Computed values

Calculations on stannite-type CuZn2InSe4 with r²SCAN yield a V/N of 24 Å³ per atom.
With r²SCAN, we obtain for the (11-23) surface of LaYO2 [R-3m] a work function of 2.4 eV.